DFT results

With rev-vdW-DF2, we obtain for an adlayer of atomic N on Sc/Si-terminated ScSi(010) (axes c < a < b) (1.16 nm² cell) (remark: lies above a mixture of thinner and denser layers in rev-vdW-DF2) a Φ at 3.4 adsorbates per nm² of 3.67 eV, a mean Bader partial charge summed over each adsorbate, at 3.4 adsorbates per square nanometer of -1.94 e, a Φ at 5.2 adsorbates per nm² of 4.19 eV and a mean Bader partial charge summed over each adsorbate, at 5.2 adsorbates per square nanometer of -1.88 e.

Calculations on the reaction [S]* + Mo(NtBu)2(NMe2)2 → NMe2* + [S]Mo(NtBu)2(NMe2)* (Mo(NtBu)2(NMe2)2 = bis(tert-butylimido)bis(dimethylamido)molybdenum) at a full inhibitor layer of butanethiol (bound by BuSH → C4H9* + S* + ½ H2; 2.7 per nm²) on W (110), bare (slab cell with a surface area of 1.48 nm²) with r2SCAN+rVV10 (remark: an unconfirmed saddle) yield a Bader net atomic charge of the reacting W at the saddle point of 0.59 e, a Bader net atomic charge of the reacting S at the saddle point of -1.02 e, a Bader net atomic charge of the reacting Mo at the saddle point of 2.12 e and a Bader net atomic charge of the reacting N at the saddle point of -1.15 e.

Calculations on e + C2HCl3 → CHCl + CCl2+ + 2e (dissociative ionization, gas phase) (parent molecule: trichloroethylene) with B2GP-PLYP-D3(BJ)//ωB97X-D3(BJ) (remark: this method's mean absolute error is over its lab check's limit; a ground state's spin is unsure) yield a minimum energy thermochemically required for the reaction at 0 K of 14.93 eV.

With DD-r2SCAN, we obtain for the S–vacancy pair (SSi–VSi) in elemental silicon (μ_tot(q = +1) = 1 μB, μ_tot(q = 0) = 0 μB) (remark: the spin is unsure; a lower electronic state was found; other motions may carry the capture; such barriers missed their lab check, and real ones can be far lower) an electron capture barrier from Marcus theory (initial charge state +1) of 0.06 eV.

Calculations on the reaction CF3COOH → O2CCF3* + H* (opening one of the surface's Si-N bonds) on amorphous Si3N4 film surface with NH2 and NH site densities of 4.3 and 4.3 nm⁻², respectively (slab cell with a surface area of 1.16 nm²) with r2SCAN+rVV10 (remark: not checked against measurements; its edge-sharing tetrahedra may be unusually reactive; one patch of a glass that a learned potential made; the slab has a lower form) yield an E(adsorbed products) − E(separated reactants) of -1.53 eV.

With scalar-relativistic LDA, we obtain for an isolated neutral B–Ne atom pair (different orbitals for different spins, lowest state found) (remark: unlike r2SCAN's) a 2M_S at R = 0.15 Å of 1 and a 2M_S at R = 0.35 Å of 1.

Calculations on the reaction ZrI3* → ZrI2* + I* on Si-terminated ZrSi2(021) (axes c < a < b) with harmonic transition-state theory on rev-vdW-DF2 (remark: this method missed its lab check on barriers) yield a log₁₀ of the forward rate constant k_f (s⁻¹) at 200 °C of 7.9, a log₁₀ of the forward rate constant k_f (s⁻¹) at 300 °C of 8.7, a log₁₀ of the forward rate constant k_f (s⁻¹) at 400 °C of 9.2 and a common logarithm of the rate constant of the back reaction in s⁻¹ per site, at 300 °C and unit coverages of 7.3.

Calculations on 3C-SiC:P (F-43m, 1.56% of C sites, [P] = 7.6×10²⁰ cm⁻³) (periodically repeated neutral dopants, lattice constants fixed at the undoped r2SCAN values, no SOC) with HSE06 on r2SCAN geometries (remark: not checked against measurements) yield a change in VBM energy due to doping, with the host atom cores as reference of -0.007 eV, a remaining spectral weight at the top of the valence band of 99 %, a P contribution to the valence band maximum of 2.2 %, a conduction-band shift ΔE_c relative to the undoped crystal, aligned at the host cores of -0.090 eV, an unfolded spectral weight of the conduction band minimum of 99 % and a P-projected weight of the conduction-band edge of 1.7 %.

Calculations on amorphous indium gallium oxide (In:Ga = 1:2 in atomic ratio) with interstitial oxygen (peroxide-type site, coordination in charge state 0: O_a (Ga 1.95 Å, In 2.18 Å), O_b (In 2.14 Å, In 2.15 Å), Fermi level: CBM, reference: ½O2) with HSE06 hybrid DFT (remark: a learned potential made the glass; not checked against measurements, and a related check on crystals missed; one site in one model; includes a lasting rearrangement of the glass) yield a charged-state formation energy (q = -2) of -1.31 eV.

With HSE06 on r2SCAN+rVV10 geometries, we obtain for wurtzite-type ZnO with magnesium substituted on 16.7% of the cation sites ((0001)-oriented film at +3% epitaxial strain, biaxial, one Zn40Mg8O48 special quasirandom structure, uniform switching through the hexagonal layered (h-BN-type) phase) (remark: not checked against measurements) a ferroelectric switching barrier of 121.7 meV per formula unit.

Calculations on dmap adsorbed on Al-terminated θ-CuAl2(001) precovered with 2.7 dmap per nm² (1.83 nm² cell, dmap: 1-dimethylamino-2-propoxide) with optB88-vdW//rev-vdW-DF2 (remark: the same calculation in rev-vdW-DF2 missed its lab check on clean surfaces; the surface itself rearranges; the layer rearranges into a higher form than its reference, and a lower one may exist; the search may have missed a lower arrangement of the layer; the clean surface's cell may differ in width) yield a shift in adsorption energy vs. the clean surface (positive if weaker) of 1.99 eV.

With ωB97M-V//ωB97X-D3(BJ), we obtain for the O⁻ + VOBr dissociation channel of isolated VO2Br⁻ (remark: not checked against measurements; unsure, as CCSD(T) disagrees) an energy of dissociation at 0 K of 6.68 eV.

Calculations on O-site N (NO) in m-hafnium dioxide (charge 0, spin 1/2, on the O site with 3 Hf at a mean 2.08 Å, about C1 symmetry, nucleus: O with 3 Hf at 2.05 to 2.13 Å, 2.79 Å from the atom with the most spin) with HSE06 hybrid DFT (remark: this charge is never the stable one) yield a spin-up minus spin-down p occupation in the atom's PAW sphere of 0.021 electrons.

With binary-encounter-Bethe (BEB) theory on Hartree-Fock orbitals with an ωB97M-V threshold, we obtain for gaseous Ag(C2H4) (name: (ethylene)silver) (remark: not checked against measurements; Hartree-Fock's electronic state may differ from DFT's) an electron-impact total ionization cross section (TICS) at 8 eV of 0.726 Å², an electron-impact total ionization cross section (TICS) at 10 eV of 1.39 Å², an electron-impact total ionization cross section (TICS) at 12 eV of 1.96 Å², an electron-impact total ionization cross section (TICS) at 15 eV of 2.98 Å², an electron-impact total ionization cross section (TICS) at 20 eV of 5.02 Å² and an electron-impact total ionization cross section (TICS) at 30 eV of 7.89 Å².

Calculations on the reaction [MoO(OH)4]⁻ + H2O ⇌ [MoO(OH)5]²⁻ + H⁺ in aqueous solution with PBE0-D3(BJ)/SMD//B3LYP-D4 with no outer waters and a literature proton hydration energy (remark: the same calculation in ωB97M-V/SMD missed its lab check; the method's mean absolute error on like measurements is 4.1 log units) yield an acid ionization constant (pK_a) at 25 °C of 26.1.

Calculations on Sn-site Ba (BaSn) in rutile stannic oxide [P4_2/mnm] with r2SCAN meta-GGA yield a net atomic charge of Ba from Bader analysis, defect charge state +2 of 1.60 e, a net atomic charge of Ba from Bader analysis, defect charge state 0 of 1.71 e, a net atomic charge of Ba from Bader analysis, defect charge state -1 of 1.62 e and a net atomic charge of Ba from Bader analysis, defect charge state -2 of 1.55 e.

With a collision-limit estimate on PBE0-D3(BJ), we obtain for the gas-phase reaction [La(NH2)3]2 → 2 La(NH2)3 (remark: not checked against measurements) an upper-limit estimate of log10(k_∞ / s⁻¹) at T = 200 °C of -4.4, an upper-limit estimate of log10(k_∞ / s⁻¹) at T = 300 °C of -0.2 and an upper-limit estimate of log10(k_∞ / s⁻¹) at T = 400 °C of 2.6.

With r2SCAN meta-GGA, we obtain for an O atom (bonded to 1 In, 1 Ga and 1 Zn at 1.83 to 2.18 Å) in amorphous In-Ga-Zn oxide (In:Ga:Zn = 1:3:6) (defect-free, quenched sample 3) (remark: such values missed their lab check; a learned potential made the glass) a NQCC C_Q for ¹⁷O of 5.23 MHz and an asymmetry parameter η of the electric field gradient tensor of 0.47.

With r2SCAN-D4//ωB97X-D3(BJ), we obtain for the RuOF2 + O⁻ channel of DEA to gaseous RuO2F2 (remark: not checked against measurements) a minimum energy thermochemically required for the reaction at 0 K of 2.69 eV.

Calculations on an adlayer of atomic Br on Si-terminated hexagonal MoSi2(10-11) (1.07 nm² cell) with rev-vdW-DF2 (remark: the surface itself rearranges; may be far too high, as forms that rebuild the surface were set aside) yield a Φ at 11.2 adsorbates per nm² of 5.25 eV and a mean Bader partial charge summed over each adsorbate, at 11.2 adsorbates per square nanometer of -0.53 e.

With r2SCAN+rVV10, we obtain for single Co atom on unsupported 1H-phase MoSe2 monolayer with one substitutional O at an upper-face Se site (adsorption minimum, atom coming from beneath the sheet) an electrons lost by Co according to Bader charge analysis of 0.40 e, a Hirshfeld moment on Co of 1.30 Bohr magnetons, a total spin moment of the cell of 1 Bohr magnetons, a minimum Co–Se separation of 2.21 Å and a minimum Co–Mo separation of 2.58 Å.

Calculations on the reaction Mo(PhEt)2 → Mo(PhEt)* + PhEt (Mo(PhEt)2 = bis(ethylbenzene)molybdenum) on SiOCH, modeled as methylated amorphous SiO2 with 2.8 Si-CH3 and 1.4 OH per nm² (slab cell with a surface area of 1.45 nm²) with ωB97M-V//r2SCAN+rVV10 (remark: r2SCAN+rVV10 missed its lab check on barriers; a higher saddle may lie on the way; a lower path may exist; an approximate top, which may be no true saddle; one patch of a glass that a learned potential made; the saddle covers only part of the step; the saddle may be that of another motion; the slab may have a lower form) yield an activation energy from the adsorbed state of 2.38 eV and a saddle-point energy relative to the isolated reactants of 1.39 eV.

Calculations on the surface step CH3OH* + O* → CH3O* + OH* on the (0001) face of ruthenium with harmonic transition-state theory on rev-vdW-DF2 (remark: this method missed its lab check on barriers) yield a log10 of the forward rate constant in s⁻¹ at 200 °C, per site at unit coverages of 8.7, a log10 of the forward rate constant in s⁻¹ at 300 °C, per site at unit coverages of 9.3, a log10 of the forward rate constant in s⁻¹ at 400 °C, per site at unit coverages of 9.8 and a common logarithm of the rate constant of the back reaction in s⁻¹ per site, at 300 °C and unit coverages of 9.7.

Calculations on atomic H on SiCl-precovered Rh(111) (7.0 SiCl/nm²) (lateral cell area: 1.01 nm²) with rev-vdW-DF2 yield a sum of net atomic Bader charges over the adsorbate of -0.12 e, an adsorption-induced work function shift Δφ of -0.08 eV and a highest unscaled harmonic adsorbate frequency ω_max of 1216 cm-1.

Calculations on the dissociation of adsorbed HCOOH into adsorbed CHOH and O on O-precovered Mo(110) (6.2 O atoms per nm²) (lateral cell area: 1.12 nm²) with rev-vdW-DF2 (remark: not checked against measurements; the layer rearranges into a higher form than its reference, and a lower one may exist) yield a reaction energy E_rxn, non-interacting separate adsorbates of -1.07 eV.

With r2SCAN+rVV10, we obtain for a single Ru adatom on Ta(110) with Au in a quarter of its top layer (remark: the added element's arrangement is assumed) an energy change on exchange with a surface atom of -1.300 eV.

Calculations on the reaction Si-H + NH3 → Si-NH2 + H2 of one molecule with one Si-H bond in hydrogenated amorphous silicon carbonitride (SiCN:H) with 39% H (modelled as Si36N22C28H54) (mean over 3 typical bonds) with PBE0-D3(BJ) on r2SCAN+rVV10 geometries (remark: barely checked against measurements; the glass is a bond-switching model; probably about 0.2 eV too low, to judge by coupled cluster on molecules) yield a ΔE‡ relative to the molecule's lowest minimum beside the bond of 1.96 eV.

Calculations on Ti-site co-substituted SrTiO3 perovskite (1 Mg + 2 Nb, 8-f.u. cell) (most stable configuration found, fully relaxed, P1 symmetry, pseudocubic a ≤ b ≤ c) with r2SCAN+rVV10 (remark: not checked against measurements; its symmetry isn't settled; omits the quantum motion that keeps real SrTiO3 non-polar; includes local shifts around the defects) yield a mean polar off-centring of titanium along the a axis of 0.010 Å, an average b-axis polar displacement of titanium atoms of 0.020 Å and an average polar shift of Ti in the c direction of 0.051 Å.

Calculations on N on O's site next to a vacancy of Zn in InGaZnO4 [P2/m] (Ga and Zn ordered in rows, charge -2, spin 1/2, on the O site with 2 Ga and 2 Zn at a mean 2.03 Å, about Cs symmetry, nucleus: In with 6 O at 2.14 to 2.23 Å, 3.1 Å from the atom with the most spin) with HSE06 hybrid DFT (remark: the isotropic part lacks core polarization) yield a principal ¹¹⁵In hyperfine coupling constant of smallest magnitude of -41.1 MHz, a principal ¹¹⁵In hyperfine coupling constant of intermediate magnitude of -41.8 MHz and a largest-magnitude principal component of the indium-115 hyperfine interaction of -42.0 MHz.

With r2SCAN ΔSCF on r2SCAN+rVV10 geometries, we obtain for a C atom (in C2H6N; bonded to 3 H and N; one of 2 alike) of reacted SiMe3(NMe2) (split into C3H9Si (on N) and C2H6N (on Ta)) on distorted cubic TaN(100) without adsorbates (adsorption density 0.65 nm⁻²) (remark: its lab check passed, but had no case like this; the thin slab distorts; the surface is metastable, as it has a lower form; the slab is probably too thin, so it may be 0.4 eV off; other products may be lower) a C 1s binding energy (referenced to the Fermi level, calibrated to one measured line) of 285.99 eV.

With a collision-limit estimate on r2SCAN-D4//PBE0-D3(BJ) with Lindemann falloff, we obtain for the gas-phase reaction Al(CH3CH(CH2)CH3)2F → Al(CH3CH(CH2)CH3)2 + F (remark: not checked against measurements) a decadic logarithm of the maximum rate coefficient in s⁻¹ at 300 °C in 100 Pa of N2 of -42.2.

Calculations on Al_Ni in a-Ni50Zr50 (site average) with RPBE on r2SCAN geometries (remark: the same calculation in r2SCAN missed its lab check; a learned potential made the glass; some hops differ from the host atom's; only 2 sites gave a value; sites were chosen for an easy hop of the host's atom) yield an activation energy offset from nickel self-diffusion by vacancy hopping (migration energy difference minus vacancy binding energy) of -0.14 eV.